Calculated properties

RbLiBr2 (Immm), neutral Li interstitial, 40-atom cell
functional: LDA
calculated maximum gap around the Fermi energy: 3.910 eV
calculated E_gap (HOMO-LUMO): 0.000 eV